DFT results

crystal & system & method & remark & result \\
\hline
non-crystalline Si$_{2}$N$_{2}$O & reaction Si-O + NH3 → Si-NH2 + H-O of one molecule with one Si-O bond, at one 1.67 Å bond selected for a low product energy, attacked Si coordinated by 2 O and 2 N, leaving O by 2 Si, Si–O–Si angle 89° & rev-vdW-DF2 on r²SCAN+rVV10 geometries & barely checked against measurements; a learned potential made the glass; probably about 0.2 eV too low, to judge by coupled cluster on molecules; a higher saddle may lie on the way & saddle-point energy (isolated molecule + pristine glass taken as zero) 2.39 eV; activation energy relative to the molecule's lowest-energy state next to the bond 1.81 eV \\
bare W(110) & reaction HfCl4 → HfCl3* + Cl* at a full inhibitor layer of iodoethane (bound by EtI → C2H4* + I* + ½ H2; 2.7 per nm²), less one molecule per cell,, 1.48 nm² cell & optB88-vdW//r²SCAN+rVV10 & not checked against measurements; a lower path may exist; from a constrained structure, not a true saddle; the inhibitors move aside, over an unknown barrier; the reference layer relaxed to a lower form; the top may be a constrained point on the way into the layer & apparent activation energy relative to the separated reactants -0.56 eV; shift of the transition-state energy by the inhibitor, inhibited less uninhibited surface, each at its best site 1.89 eV \\
a-Al$_{2}$O$_{3}$ with a surface OH coverage of 7.2 per nm² & reaction [C3H7O]* + MoO2Cl2 → Cl* + [C3H7O]MoO2Cl at a full inhibitor layer of isopropanol (bound by iPrOH + OH* → C3H7O* + H2O; 3.6 per nm²), simulation cell cross-section 1.11 nm² & rev-vdW-DF2//r²SCAN+rVV10 & not checked against measurements; from a constrained structure, not a true saddle; one patch of a glass that a learned potential made; the constraint may raise the top; the slab has a lower form; the true top may be higher & apparent activation energy relative to the separated reactants 0.30 eV; surface reaction barrier starting from the adsorbed state 0.61 eV \\
a-SiO$_{2}$ with a surface OH coverage of 4.1 per nm² & reaction O-[C5H13O2Si]* + MoCl5 → O-MoCl4* + [C5H13O2Si]Cl at a full inhibitor layer of trimethoxy(propyl)silane (bound by Si(nPr)(OMe)3 + H* → SiC5H13O2* + CH4O; 2.8 per nm²), less one molecule per cell,, simulation cell cross-section 1.45 nm² & HSE06-D3(BJ)//r²SCAN+rVV10 & not checked against measurements; one patch of a glass that a learned potential made; the slab has a lower form & apparent activation energy relative to the separated reactants 1.37 eV; surface reaction barrier starting from the adsorbed state 2.59 eV; adsorbed-product state energy with respect to the isolated reactants -0.37 eV; E(separated products) − E(separated reactants) 0.08 eV \\
a-Si$_{3}$N$_{4}$ with 4.3 NH$_{2}$/nm² and 4.3 NH/nm² & reaction [C5H7O2]* + MoOF4 → F* + [C5H7O2]MoOF3 at a full inhibitor layer of acetylacetone (enol) (bound by Hacac + NH2* → C5H7O2* + NH3; 3.4 per nm²), less one molecule per cell,, simulation cell cross-section 1.16 nm² & r²SCAN+rVV10 & not checked against measurements; an unconfirmed saddle; its edge-sharing tetrahedra may be unusually reactive; one patch of a glass that a learned potential made; the slab has a lower form & apparent activation energy relative to the separated reactants 1.05 eV; surface reaction barrier starting from the adsorbed state 2.36 eV \\
a-HfO$_{2}$ with a surface OH coverage of 6.7 per nm² & reaction O-H* + HfCp2Cl2 → O-Hf(C5H5)Cl2* + CpH (HfCp2Cl2 = dichlorobis(cyclopentadienyl)hafnium) at a full inhibitor layer of bis(dimethylamino)dimethylsilane (bound by SiMe2(NMe2)2 + H* → SiC4H12N* + C2H7N; 1.7 per nm²), simulation cell cross-section 1.19 nm² & r²SCAN+rVV10 & not checked against measurements; from a constrained structure, not a true saddle; one patch of a glass that a learned potential made & apparent activation energy relative to the separated reactants 1.80 eV; surface reaction barrier starting from the adsorbed state 2.46 eV; shift of the transition-state energy by the inhibitor, inhibited less uninhibited surface, each at its best site 2.50 eV \\
pristine NiSi(010) in the Pnma setting, where b is the smallest lattice parameter & reaction RuO4 → RuO3* + O*, simulation cell cross-section 1.13 nm² & r²SCAN+rVV10 & this method missed its lab check on barriers; a higher saddle may lie on the way; a structure isn't fully relaxed; other bonds change too; the slab has a lower form & apparent activation energy relative to the separated reactants -8.03 eV; max ΔE‡ from a minimum on the path 0.03 eV \\
bare (110) face of molybdenum & reaction ZnEt2 → ZnEt* + Et* (ZnEt2 = diethylzinc) at a full inhibitor layer of (dimethylamino)trimethylsilane (bound by SiMe3(NMe2) → SiC5H14N* + ½ H2; 2.0 per nm²), simulation cell cross-section 1.54 nm² & r²SCAN+rVV10 & not checked against measurements; a lower path may exist; from a constrained structure, not a true saddle; the inhibitors move aside, over an unknown barrier; the top may be a constrained point on the way into the layer & apparent activation energy relative to the separated reactants -0.33 eV; shift of the transition-state energy by the inhibitor, inhibited less uninhibited surface, each at its best site 1.69 eV \\
bare (0001) face of ruthenium & reaction Ru(dmbd)(CO)3 → C9H9O3Ru* + H* (by C-H scission; Ru(dmbd)(CO)3 = tricarbonyl(2,3-dimethylbutadiene)ruthenium) at a full inhibitor layer of butanethiol (bound by BuSH → C4H9S* + ½ H2; 5.7 per nm²), simulation cell cross-section 1.57 nm² & rev-vdW-DF2//r²SCAN+rVV10 & not checked against measurements; a structure isn't fully relaxed; from a constrained structure, not a true saddle & apparent activation energy relative to the separated reactants 6.70 eV; surface reaction barrier starting from the adsorbed state 7.09 eV; shift of the transition-state energy by the inhibitor, inhibited less uninhibited surface, each at its best site 9.88 eV \\
OSG (SiCOH) with two methyl groups per three Si atoms (modeled as Si$_{27}$C$_{18}$O$_{45}$H$_{54}$) & reaction Si-CH3 + HBr → Si-Br + CH4 of one molecule with one Si-CH3 bond, lowest obtained in a survey of bonds of the same type & r²SCAN on r²SCAN+rVV10 geometries & barely checked against measurements; the glass is a bond-switching model; probably about 0.2 eV too low, to judge by coupled cluster on molecules & saddle-point energy (isolated molecule + pristine glass taken as zero) 1.47 eV \\
a-InGaZnO$_{4}$ with a surface OH coverage of 6.9 per nm² & reaction [C6H6N]* + HfCl4 → Cl* + [C6H6N]HfCl3 at a full inhibitor layer of aniline (bound by aniline + OH* → C6H6N* + H2O; 4.3 per nm²), simulation cell cross-section 1.16 nm² & r²SCAN+rVV10 & not checked against measurements; one patch of a glass that a learned potential made; the slab has a lower form & apparent activation energy relative to the separated reactants 0.62 eV; surface reaction barrier starting from the adsorbed state 1.18 eV; adsorbed-product state energy with respect to the isolated reactants 0.29 eV; E(separated products) − E(separated reactants) 0.32 eV \\
amorphous TiO2 & reaction Ti-O + H2O → Ti-OH + H-O of one molecule with one Ti-O bond, at one 1.92 Å bond picked for a low transition state, with the attacked Ti bonded to 5 O, and the leaving O to 3 Ti at angles of 105° and 114° to the bond & r²SCAN+rVV10 & barely checked against measurements; a learned potential made the glass; other bonds change too; probably about 0.2 eV too low, to judge by coupled cluster on molecules; the search is unsure in glasses with a metal; the attacked bond doesn't fully break & saddle-point energy (isolated molecule + pristine glass taken as zero) -0.45 eV; activation energy relative to the molecule's lowest-energy state next to the bond 0.59 eV \\
hydrogenated amorphous silicon carbonitride (SiCN:H) with 39% H (modelled as Si36N22C28H54) & reaction Si-C + HBr → Si-Br + H-C of one molecule with one Si-C bond, at one 1.92 Å bond picked for a low transition state, with the attacked Si bonded to 2 N and 2 C, and the leaving C to 1 H and 3 Si at angles of 93°, 102° and 146° to the bond & rev-vdW-DF2 on r²SCAN+rVV10 geometries & barely checked against measurements; the glass is a bond-switching model; probably about 0.2 eV too low, to judge by coupled cluster on molecules; the highest of 2 saddles & saddle-point energy (isolated molecule + pristine glass taken as zero) -0.19 eV; activation energy relative to the molecule's lowest-energy state next to the bond 0.34 eV \\
P-doped silica glass (PSG, atomic P/Si = 1/8, Si$_{32}$P$_{4}$O$_{74}$ supercell) & reaction Si-O + HF → Si-F + H-O of one molecule with one Si-O bond, on average for 3 bonds taken as representative & PBE0-D3(BJ) on r²SCAN+rVV10 geometries & barely checked against measurements; the glass is a bond-switching model; probably about 0.2 eV too low, to judge by coupled cluster on molecules; at some sites a higher saddle may lie on the way & saddle-point energy (isolated molecule + pristine glass taken as zero) 1.33 eV; activation energy relative to the molecule's lowest-energy state next to the bond 1.74 eV \\
SiO$_{2}$ glass with six Si atoms per OH group (represented by Si$_{36}$O$_{75}$H$_{6}$) & reaction Si-OH + HCl → Si-Cl + H2O of one molecule with one Si-OH bond, single typical site, bond length 1.62 Å, target Si coordination: 4 O, leaving O coordination: 1 H and 1 Si, angle to the bond at O: 115° & r²SCAN+rVV10 & barely checked against measurements; the glass is a bond-switching model; probably about 0.2 eV too low, to judge by coupled cluster on molecules; leaves out any barrier to the bond's final parting & saddle-point energy (isolated molecule + pristine glass taken as zero) 0.98 eV; activation energy relative to the molecule's lowest-energy state next to the bond 1.12 eV \\
hydroxylated ZrO$_{2}$($\bar{1}$11) in the monoclinic phase, with 4.5 bridging OH/nm² & reaction O-H* + HfCl4 → O-HfCl3* + HCl at a full inhibitor layer of butanal (bound by butanal + H* → C4H9O*; 3.0 per nm²), less one molecule per cell,, simulation cell cross-section 1.33 nm² & optB88-vdW//r²SCAN+rVV10 & not checked against measurements; from a constrained structure, not a true saddle; the true top may be higher & apparent activation energy relative to the separated reactants -2.24 eV; surface reaction barrier starting from the adsorbed state 0.45 eV; shift of the transition-state energy by the inhibitor, inhibited less uninhibited surface, each at its best site -0.14 eV \\
α-AlF3(11-20) & ligand transfer F* + TiCl4 → Cl* + TiFCl3, which hands Cl to a top Al atom (originally bonded to 5 F), 1.39 nm² cell & r²SCAN+rVV10 & this method missed its lab check on barriers; a higher saddle may lie on the way; a lower path may exist & E$_{TS}$ relative to the separated reactants -1.22 eV; backward barrier from the adsorbed product state 0.45 eV; overall barrier height with desorption, max(E$_{j}$ − E$_{i}$) for state j after state i 1.73 eV \\
hydrogenated amorphous silicon-carbon alloy (a-SiC:H) with 42 at.% H (model composition Si$_{40}$C$_{44}$H$_{60}$) & reaction Si-Si + HF → Si-F + H-Si of one molecule with one Si-Si bond, lowest obtained in a survey of bonds of the same type & r²SCAN+rVV10 & barely checked against measurements; the glass is a bond-switching model; probably about 0.2 eV too low, to judge by coupled cluster on molecules & saddle-point energy (isolated molecule + pristine glass taken as zero) 0.67 eV \\
bare Cu(111) & reaction RuO4 → RuO3* + O* at a full inhibitor layer of pyridine (bound by pyridine → C5H4N* + ½ H2; 4.7 per nm²), less one molecule per cell,, 1.48 nm² cell & r²SCAN+rVV10 & not checked against measurements & apparent activation energy relative to the separated reactants -3.29 eV; surface reaction barrier starting from the adsorbed state 0.34 eV; shift of the transition-state energy by the inhibitor, inhibited less uninhibited surface, each at its best site -0.48 eV; adsorbed-product state energy with respect to the isolated reactants -3.50 eV \\
bare C54-TiSi2(001) & reaction Hf(NMe2)4 → C8H23HfN4* + H* (by C-H scission; Hf(NMe2)4 = tetrakis(dimethylamido)hafnium) at a full inhibitor layer of pyridine (bound by pyridine → C5H4N* + H*; 3.8 per nm²), less one molecule per cell,, 1.57 nm² cell & rev-vdW-DF2//r²SCAN+rVV10 & not checked against measurements; from a constrained structure, not a true saddle; its electronic state is in doubt; the slab has a lower form & apparent activation energy relative to the separated reactants 1.00 eV; surface reaction barrier starting from the adsorbed state 1.83 eV; shift of the transition-state energy by the inhibitor, inhibited less uninhibited surface, each at its best site 3.25 eV \\
bare TiN(100) & reaction [C4H9S]* + Zr(NMe2)4 → NMe2* + [C4H9S]Zr(NMe2)3 (Zr(NMe2)4 = tetrakis(dimethylamido)zirconium) at a full inhibitor layer of butanethiol (bound by BuSH → C4H9S* + ½ H2; 5.6 per nm²), less one molecule per cell,, 1.78 nm² cell & r²SCAN+rVV10 & not checked against measurements; a higher saddle may lie on the way; from a constrained structure, not a true saddle; the reference layer relaxed to a lower form & apparent activation energy relative to the separated reactants 2.46 eV \\
non-crystalline Al$_{2}$SiO$_{5}$ & reaction Si-O + H2O → Si-OH + H-O of one molecule with one Si-O bond, for one representative 1.6 Å Si–O bond, attacked Si coordinated by 4 O, leaving O by 2 Si, Si–O–Si angle 137° & rev-vdW-DF2 on r²SCAN+rVV10 geometries & barely checked against measurements; a learned potential made the glass; other bonds change too; probably about 0.2 eV too low, to judge by coupled cluster on molecules; the search is unsure in glasses with a metal; the attacked bond doesn't fully break; a higher saddle may lie on the way & saddle-point energy (isolated molecule + pristine glass taken as zero) 1.63 eV \\